Compound	Symmetry	Functional	Theoretical VBM–CBM gap [eV]
Li5NI2	Immm	HSE06	3.49